Crystal, System, Functional, Remark, Result
amorphous In-Ga-Zn-O (In:Ga:Zn = 2:3:1), "O atom (bonded to 1 In and 2 Ga; 2.78 Å from the defect) at an O vacancy holding one H (charge -1; as H on metal; the missing O was bonded to 1 In, 2 Ga and 1 Zn; nearest metals In at 1.6 Å, Ga at 2.0 Å, Ga at 2.1 Å, Zn at 2.7 Å and Ga at 3.5 Å)", r²SCAN, "not checked against measurements; a learned potential made the glass; it may ionize in a larger cell; metals trap two of the electrons, and in HSE06 such forms are almost never as stable as charge +1; without the cell's charged background, about 0.2 eV higher per unit of positive charge; with the core hole its sign may differ", "initial-state O 1s binding energy relative to the average for oxygen in the defect-free film -0.39 eV; ΔE_B(O 1s, initial state) with respect to the same site in the defect-free cell 0.15 eV"
amorphous In-Ga-Zn oxide (In:Ga:Zn = 2:1:3), "O atom (bonded to 4 Zn; 3.80 Å from the defect) at interstitial H (charge +1; as a hydroxyl; nearest metals Ga at 2.4 Å, In at 2.5 Å, Zn at 2.6 Å, Zn at 2.7 Å and In at 3.2 Å)", r²SCAN, "not checked against measurements; a learned potential made the glass; includes a lasting rearrangement of the glass; without the cell's charged background, about 0.2 eV higher per unit of positive charge; with the core hole its sign may differ", "initial-state O 1s binding energy relative to the average for oxygen in the defect-free film -0.08 eV; ΔE_B(O 1s, initial state) with respect to the same site in the defect-free cell 0.04 eV"
non-crystalline In-Zn oxide of metal composition In:Zn = 1:3, "O atom (bonded to 1 In and 2 Zn; to 1 In and 3 Zn without the defect; 2.67 Å from the defect) at interstitial H (charge +1; as a hydroxyl; nearest metals Zn at 2.4 Å, Zn at 2.4 Å, Zn at 2.5 Å, Zn at 2.5 Å and In at 3.0 Å)", r²SCAN, "not checked against measurements; a learned potential made the glass; includes a lasting rearrangement of the glass; without the cell's charged background, about 0.2 eV higher per unit of positive charge; with the core hole its sign may differ", "initial-state O 1s binding energy relative to the average for oxygen in the defect-free film -0.66 eV; ΔE_B(O 1s, initial state) with respect to the same site in the defect-free cell -0.62 eV"
amorphous In-Ga-Zn-O (In:Ga:Zn = 1:2:1), "O atom (bonded to 2 Ga and 1 Zn; 3.49 Å from the defect) at interstitial H (charge -1; as a hydroxyl; nearest metals Zn at 2.3 Å, Zn at 2.4 Å, Ga at 2.6 Å, Zn at 2.8 Å and Ga at 3.1 Å)", r²SCAN, "not checked against measurements; a learned potential made the glass; metals trap two of the electrons, and in HSE06 such forms are almost never as stable as charge +1; without the cell's charged background, about 0.2 eV higher per unit of positive charge; with the core hole its sign may differ", "initial-state O 1s binding energy relative to the average for oxygen in the defect-free film 0.08 eV; ΔE_B(O 1s, initial state) with respect to the same site in the defect-free cell 0.05 eV"
non-crystalline In-Zn oxide of metal composition In:Zn = 2:1, "O atom (bonded to 1 In and 2 Zn; 2.92 Å from the defect) at interstitial H (charge -1; as a hydroxyl; nearest metals Zn at 2.5 Å, Zn at 2.6 Å, Zn at 2.6 Å, In at 2.7 Å and In at 2.8 Å)", r²SCAN, "not checked against measurements; a learned potential made the glass; it may ionize in a larger cell; metals trap two of the electrons, and in HSE06 such forms are almost never as stable as charge +1; without the cell's charged background, about 0.2 eV higher per unit of positive charge; with the core hole its sign may differ", "initial-state O 1s binding energy relative to the average for oxygen in the defect-free film -0.23 eV; ΔE_B(O 1s, initial state) with respect to the same site in the defect-free cell -0.28 eV"
amorphous form of In2O3, "O atom (bonded to 3 In; 2.82 Å from the defect) at an O vacancy (charge 0; the missing O was bonded to 4 In; nearest metals In at 1.9 Å, In at 2.0 Å, In at 2.4 Å, In at 2.5 Å and In at 3.6 Å)", r²SCAN, not checked against measurements; a learned potential made the glass; it may ionize in a larger cell; with the core hole its sign may differ, "initial-state O 1s binding energy relative to the average for oxygen in the defect-free film -0.14 eV; ΔE_B(O 1s, initial state) with respect to the same site in the defect-free cell 0.29 eV"
amorphous In-Zn oxide (In:Zn = 1:1), "O atom (bonded to 2 In and 2 Zn; 2.82 Å from the defect) at an O vacancy holding one H (charge +1; as H on metal; the missing O was bonded to 3 In and 1 Zn; nearest metals Zn at 1.8 Å, In at 2.2 Å, In at 2.3 Å, In at 2.8 Å and In at 2.9 Å)", r²SCAN, "not checked against measurements; a learned potential made the glass; without the cell's charged background, about 0.2 eV higher per unit of positive charge; with the core hole its sign may differ", "initial-state O 1s binding energy relative to the average for oxygen in the defect-free film 0.36 eV; ΔE_B(O 1s, initial state) with respect to the same site in the defect-free cell 0.17 eV"
non-crystalline In-Ga oxide of metal composition In:Ga = 1:1, "O atom (bonded to 2 In and 1 Ga; 2.87 Å from the defect) at an O vacancy holding two H (charge +2; as one H on metal and a hydroxyl; the missing O was bonded to 3 Ga; nearest metals Ga at 1.9 Å, Ga at 2.0 Å, Ga at 2.4 Å, In at 3.3 Å and Ga at 3.3 Å)", r²SCAN, "not checked against measurements; a learned potential made the glass; without the cell's charged background, about 0.2 eV higher per unit of positive charge; with the core hole its sign may differ", "initial-state O 1s binding energy relative to the average for oxygen in the defect-free film 0.20 eV; ΔE_B(O 1s, initial state) with respect to the same site in the defect-free cell 0.27 eV"
amorphous Ga-Zn oxide (Ga:Zn = 2:1), "O atom (bonded to 2 Ga and 1 Zn; 3.16 Å from the defect) at interstitial H (charge -1; as H on metal; nearest metals Ga at 1.6 Å, Ga at 2.5 Å, Ga at 2.9 Å, Ga at 3.0 Å and Ga at 3.2 Å)", r²SCAN, "not checked against measurements; a learned potential made the glass; usually not the lowest form at this charge; without the cell's charged background, about 0.2 eV higher per unit of positive charge; with the core hole its sign may differ", "initial-state O 1s binding energy relative to the average for oxygen in the defect-free film 0.16 eV; ΔE_B(O 1s, initial state) with respect to the same site in the defect-free cell -0.05 eV"
amorphous In-Ga-Zn-O (In:Ga:Zn = 1:1:4), "O atom (bonded to 4 Zn; 3.09 Å from the defect) at interstitial H (charge -1; as H on metal; nearest metals Zn at 1.9 Å, In at 1.9 Å, Zn at 2.2 Å, Zn at 2.5 Å and Zn at 3.2 Å)", r²SCAN, "not checked against measurements; a learned potential made the glass; usually not the lowest form at this charge; includes a lasting rearrangement of the glass; without the cell's charged background, about 0.2 eV higher per unit of positive charge; with the core hole its sign may differ", "initial-state O 1s binding energy relative to the average for oxygen in the defect-free film -0.24 eV; ΔE_B(O 1s, initial state) with respect to the same site in the defect-free cell -0.10 eV"
non-crystalline Ga-Zn oxide of metal composition Ga:Zn = 1:1, "O atom (bonded to 2 Ga and 1 Zn; 3.78 Å from the defect) at an O vacancy holding two H (charge 0; as two H on metals; the missing O was bonded to 2 Ga and 1 Zn; nearest metals Ga at 1.7 Å, Ga at 2.9 Å, Ga at 3.1 Å, Zn at 3.6 Å and Ga at 3.7 Å)", r²SCAN, not checked against measurements; a learned potential made the glass; includes a lasting rearrangement of the glass; with the core hole its sign may differ, "initial-state O 1s binding energy relative to the average for oxygen in the defect-free film 0.58 eV; ΔE_B(O 1s, initial state) with respect to the same site in the defect-free cell 0.36 eV"
amorphous form of Ga2O3, "O atom (bonded to 4 Ga; 3.14 Å from the defect) at interstitial H (charge +1; as a hydroxyl; nearest metals Ga at 2.3 Å, Ga at 2.6 Å, Ga at 2.7 Å, Ga at 2.7 Å and Ga at 2.9 Å)", r²SCAN, "not checked against measurements; a learned potential made the glass; without the cell's charged background, about 0.2 eV higher per unit of positive charge; with the core hole its sign may differ", "initial-state O 1s binding energy relative to the average for oxygen in the defect-free film 0.44 eV; ΔE_B(O 1s, initial state) with respect to the same site in the defect-free cell 0.22 eV"
non-crystalline In-Zn oxide of metal composition In:Zn = 1:2, "O atom (bonded to 1 In and 3 Zn; 3.98 Å from the defect) at interstitial H (charge -1; as H on metal; nearest metals Zn at 1.7 Å, Zn at 1.8 Å, In at 2.9 Å, Zn at 3.0 Å and Zn at 3.2 Å)", r²SCAN, "not checked against measurements; a learned potential made the glass; usually not the lowest form at this charge; without the cell's charged background, about 0.2 eV higher per unit of positive charge; with the core hole its sign may differ", "initial-state O 1s binding energy relative to the average for oxygen in the defect-free film 0.05 eV; ΔE_B(O 1s, initial state) with respect to the same site in the defect-free cell -0.04 eV"
amorphous In-Ga-Zn-O (In:Ga:Zn = 3:2:1), "O atom (bonded to 1 Ga and 2 Zn; 3.78 Å from the defect) at an O vacancy holding one H (charge -1; as H on metal; the missing O was bonded to 2 In and 1 Ga; nearest metals In at 1.9 Å, In at 2.1 Å, Ga at 2.4 Å, Ga at 3.3 Å and Ga at 3.4 Å)", r²SCAN, "not checked against measurements; a learned potential made the glass; it may ionize in a larger cell; metals trap two of the electrons, and in HSE06 such forms are almost never as stable as charge +1; without the cell's charged background, about 0.2 eV higher per unit of positive charge; with the core hole its sign may differ", "initial-state O 1s binding energy relative to the average for oxygen in the defect-free film -0.29 eV; ΔE_B(O 1s, initial state) with respect to the same site in the defect-free cell -0.09 eV"
amorphous In-Zn oxide (In:Zn = 5:1), "O atom (bonded to 3 In and 1 Zn; 2.40 Å from the defect) at interstitial H (charge +1; as a hydroxyl; nearest metals Zn at 2.3 Å, Zn at 2.3 Å, In at 2.5 Å, In at 2.6 Å and In at 2.7 Å)", r²SCAN, "not checked against measurements; a learned potential made the glass; without the cell's charged background, about 0.2 eV higher per unit of positive charge; with the core hole its sign may differ", "initial-state O 1s binding energy relative to the average for oxygen in the defect-free film -0.11 eV; ΔE_B(O 1s, initial state) with respect to the same site in the defect-free cell 0.11 eV"
non-crystalline Ga-Zn oxide of metal composition Ga:Zn = 5:1, "O atom (bonded to 3 Ga and 1 Zn; 3.76 Å from the defect) at an O vacancy (charge +2; the missing O was bonded to 3 Ga; nearest metals Ga at 2.2 Å, Ga at 2.4 Å, Ga at 2.5 Å, Ga at 2.5 Å and Ga at 2.8 Å)", r²SCAN, "not checked against measurements; a learned potential made the glass; includes a lasting rearrangement of the glass; without the cell's charged background, about 0.2 eV higher per unit of positive charge; with the core hole its sign may differ", "initial-state O 1s binding energy relative to the average for oxygen in the defect-free film -0.36 eV; ΔE_B(O 1s, initial state) with respect to the same site in the defect-free cell -0.03 eV"
amorphous In-Ga-Zn-O (In:Ga:Zn = 1:4:1), "O atom (bonded to 2 In, 1 Ga and 1 Zn; 3.88 Å from the defect) at an O vacancy holding two H (charge 0; as two H on metals; the missing O was bonded to 3 Ga and 1 Zn; nearest metals Ga at 1.7 Å, Ga at 2.0 Å, Ga at 2.4 Å, Zn at 2.7 Å and Ga at 3.5 Å)", r²SCAN, not checked against measurements; a learned potential made the glass; with the core hole its sign may differ, "initial-state O 1s binding energy relative to the average for oxygen in the defect-free film -0.18 eV; ΔE_B(O 1s, initial state) with respect to the same site in the defect-free cell -0.01 eV"
non-crystalline In-Ga oxide of metal composition In:Ga = 1:2, "O atom (bonded to 1 In and 2 Ga; to 2 Ga without the defect; 2.63 Å from the defect) at interstitial H (charge -1; as H on metal; nearest metals Ga at 1.5 Å, Ga at 1.9 Å, Ga at 2.8 Å, In at 3.0 Å and Ga at 3.1 Å)", r²SCAN, "not checked against measurements; a learned potential made the glass; usually not the lowest form at this charge; without the cell's charged background, about 0.2 eV higher per unit of positive charge; with the core hole its sign may differ", "initial-state O 1s binding energy relative to the average for oxygen in the defect-free film -0.61 eV; ΔE_B(O 1s, initial state) with respect to the same site in the defect-free cell -0.25 eV"
low-density non-crystalline InGaZnO4 (mass density 5.53 g/cm³), "O atom (bonded to 1 In, 1 Ga and 1 Zn; 3.32 Å from the defect) at an O vacancy (charge 0; the missing O was bonded to 2 In and 2 Ga; nearest metals Ga at 1.8 Å, In at 1.9 Å, Ga at 2.4 Å, In at 2.6 Å and Ga at 3.4 Å)", r²SCAN, not checked against measurements; a learned potential made the glass; with the core hole its sign may differ, "initial-state O 1s binding energy relative to the average for oxygen in the defect-free film 0.04 eV; ΔE_B(O 1s, initial state) with respect to the same site in the defect-free cell 0.08 eV"
non-crystalline In-Ga oxide of metal composition In:Ga = 2:1, "O atom (neighbours In at 2.06 Å (which has 6 O), In at 2.11 Å (5 O), In at 2.13 Å (7 O)), defect-free, quenched sample 3", r²SCAN, not checked against measurements; a learned potential made the glass, initial-state O 1s binding energy relative to the average for oxygen in the defect-free film -0.69 eV
amorphous In-Ga-Zn-O (In:Ga:Zn = 1:1:2), "O atom (bonded to 3 In and 1 Zn; 2.56 Å from the defect) at an O vacancy holding one H (charge -1; as H on metal; the missing O was bonded to 1 In, 1 Ga and 2 Zn; nearest metals In at 1.6 Å, Ga at 1.6 Å, Zn at 2.5 Å, Ga at 2.9 Å and Zn at 2.9 Å)", r²SCAN, "not checked against measurements; a learned potential made the glass; metals trap two of the electrons, and in HSE06 such forms are almost never as stable as charge +1; without the cell's charged background, about 0.2 eV higher per unit of positive charge; with the core hole its sign may differ", "initial-state O 1s binding energy relative to the average for oxygen in the defect-free film -0.15 eV; ΔE_B(O 1s, initial state) with respect to the same site in the defect-free cell 0.12 eV"
amorphous In-Ga oxide (In:Ga = 3:1), "O atom (bonded to 3 In; 3.06 Å from the defect) at an O vacancy (charge 0; the missing O was bonded to 2 In and 2 Ga; nearest metals Ga at 1.5 Å, Ga at 1.7 Å, In at 2.5 Å, In at 2.7 Å and In at 3.6 Å)", r²SCAN, not checked against measurements; a learned potential made the glass; with the core hole its sign may differ, "initial-state O 1s binding energy relative to the average for oxygen in the defect-free film -0.86 eV; ΔE_B(O 1s, initial state) with respect to the same site in the defect-free cell 0.10 eV"
non-crystalline In-Ga oxide of metal composition In:Ga = 1:5, "O atom (bonded to 3 Ga; 3.20 Å from the defect) at interstitial H (charge -1; as H on metal; nearest metals Ga at 1.6 Å, Ga at 2.3 Å, Ga at 2.4 Å, Ga at 2.9 Å and In at 3.2 Å)", r²SCAN, "not checked against measurements; a learned potential made the glass; usually not the lowest form at this charge; without the cell's charged background, about 0.2 eV higher per unit of positive charge; with the core hole its sign may differ", "initial-state O 1s binding energy relative to the average for oxygen in the defect-free film -0.65 eV; ΔE_B(O 1s, initial state) with respect to the same site in the defect-free cell -0.03 eV"
non-crystalline Ga-Zn oxide of metal composition Ga:Zn = 1:5, "O atom (bonded to 2 Ga and 1 Zn; 2.96 Å from the defect) at an O vacancy (charge 0; the missing O was bonded to 2 Ga and 1 Zn; nearest metals Ga at 1.5 Å, Ga at 1.5 Å, Zn at 2.1 Å, Zn at 3.0 Å and Zn at 3.4 Å)", r²SCAN, not checked against measurements; a learned potential made the glass; with the core hole its sign may differ, "initial-state O 1s binding energy relative to the average for oxygen in the defect-free film 0.13 eV; ΔE_B(O 1s, initial state) with respect to the same site in the defect-free cell -0.18 eV"
amorphous In-Ga-Zn-O (In:Ga:Zn = 2:1:1), "O atom (bonded to 3 In and 1 Ga; 2.64 Å from the defect) at an O vacancy (charge 0; the missing O was bonded to 1 In, 2 Ga and 1 Zn; nearest metals Ga at 1.6 Å, Ga at 1.6 Å, In at 2.2 Å, Zn at 2.4 Å and In at 3.7 Å)", r²SCAN, not checked against measurements; a learned potential made the glass; with the core hole its sign may differ, "initial-state O 1s binding energy relative to the average for oxygen in the defect-free film 0.17 eV; ΔE_B(O 1s, initial state) with respect to the same site in the defect-free cell 0.18 eV"
amorphous In-Ga-Zn-O (In:Ga:Zn = 3:1:1), "O atom (bonded to 1 In and 2 Ga; 1.78 Å from the defect) at interstitial H (charge -1; as a hydroxyl; nearest metals Ga at 2.6 Å, Ga at 2.7 Å, In at 2.7 Å, In at 2.8 Å and In at 3.2 Å)", r²SCAN, "not checked against measurements; a learned potential made the glass; metals trap two of the electrons, and in HSE06 such forms are almost never as stable as charge +1; without the cell's charged background, about 0.2 eV higher per unit of positive charge; with the core hole its sign may differ", "initial-state O 1s binding energy relative to the average for oxygen in the defect-free film -0.12 eV; ΔE_B(O 1s, initial state) with respect to the same site in the defect-free cell 0.22 eV"
amorphous In-Ga-Zn-O (In:Ga:Zn = 4:1:1), "O atom (bonded to 2 In, 1 Ga and 1 Zn; 2.97 Å from the defect) at an O vacancy with one H 3.2 Å away (charge -1; as H on metal; the missing O was bonded to 2 In, 1 Ga and 1 Zn; the metals nearest to the vacant site are Ga at 1.5 Å, In at 1.9 Å, In at 2.1 Å, Ga at 3.7 Å and In at 3.8 Å)", r²SCAN, "not checked against measurements; a learned potential made the glass; it may ionize in a larger cell; metals trap two of the electrons, and in HSE06 such forms are almost never as stable as charge +1; includes a lasting rearrangement of the glass; without the cell's charged background, about 0.2 eV higher per unit of positive charge; with the core hole its sign may differ", "initial-state O 1s binding energy relative to the average for oxygen in the defect-free film -0.07 eV; ΔE_B(O 1s, initial state) with respect to the same site in the defect-free cell -0.05 eV"
amorphous In-Ga-Zn oxide (In:Ga:Zn = 10:1:1), "O atom (bonded to 3 In and 1 Zn; 3.09 Å from the defect) at an O vacancy (charge +2; the missing O was bonded to 4 In; nearest metals In at 2.1 Å, In at 2.2 Å, In at 2.5 Å, In at 2.7 Å and In at 3.0 Å)", r²SCAN, "not checked against measurements; a learned potential made the glass; includes a lasting rearrangement of the glass; without the cell's charged background, about 0.2 eV higher per unit of positive charge; with the core hole its sign may differ", "initial-state O 1s binding energy relative to the average for oxygen in the defect-free film 0.11 eV; ΔE_B(O 1s, initial state) with respect to the same site in the defect-free cell -0.34 eV"
amorphous In-Ga-Zn-O (In:Ga:Zn = 4:2:3), "O atom (bonded to 2 In and 2 Zn; 3.54 Å from the defect) at an O vacancy (charge +2; the missing O was bonded to 1 In, 1 Ga and 1 Zn; nearest metals In at 2.3 Å, Zn at 2.7 Å, Zn at 2.7 Å, Ga at 3.2 Å and Ga at 3.4 Å)", r²SCAN, "not checked against measurements; a learned potential made the glass; includes a lasting rearrangement of the glass; without the cell's charged background, about 0.2 eV higher per unit of positive charge; with the core hole its sign may differ", "initial-state O 1s binding energy relative to the average for oxygen in the defect-free film 0.42 eV; ΔE_B(O 1s, initial state) with respect to the same site in the defect-free cell 0.09 eV"
amorphous In-Ga-Zn oxide (In:Ga:Zn = 3:1:2), "O atom (bonded to 1 In, 1 Ga and 2 Zn; 2.72 Å from the defect) at an O vacancy holding one H (charge -1; as H on metal; the missing O was bonded to 3 In and 1 Ga; nearest metals In at 2.0 Å, Ga at 2.1 Å, In at 2.2 Å, In at 2.2 Å and Zn at 3.3 Å)", r²SCAN, "not checked against measurements; a learned potential made the glass; it may ionize in a larger cell; metals trap two of the electrons, and in HSE06 such forms are almost never as stable as charge +1; without the cell's charged background, about 0.2 eV higher per unit of positive charge; with the core hole its sign may differ", "initial-state O 1s binding energy relative to the average for oxygen in the defect-free film 0.51 eV; ΔE_B(O 1s, initial state) with respect to the same site in the defect-free cell -0.07 eV"
non-crystalline In-Zn oxide of metal composition In:Zn = 1:5, "O atom (bonded to 4 Zn; 2.76 Å from the defect) at interstitial H (charge -1; as H on metal; nearest metals Zn at 1.7 Å, Zn at 1.7 Å, Zn at 2.9 Å, Zn at 3.1 Å and Zn at 3.2 Å)", r²SCAN, "not checked against measurements; a learned potential made the glass; usually not the lowest form at this charge; without the cell's charged background, about 0.2 eV higher per unit of positive charge; with the core hole its sign may differ", "initial-state O 1s binding energy relative to the average for oxygen in the defect-free film -0.04 eV; ΔE_B(O 1s, initial state) with respect to the same site in the defect-free cell -0.02 eV"